Simulation summary

Task: estimate the DFT (r2SCAN) result for Mn2Pd [Pnma].
Answer: formation energy -0.33 eV/atom

Q: What does DFT (r2SCAN) give for hexagonal Cd3Cr8S16Zn [P63mc, No. 186]?
A: The formation energy is -1.00 eV/atom.

Task: estimate the r²SCAN+rVV10 result for triclinic CuO3Sn [P-1, No. 2].
Answer: formation energy -1.37 eV/atom

Task: estimate the DFT (r2SCAN) result for cubic Al4C2Ge [Fd-3m, No. 227].
Answer: formation energy -0.10 eV/atom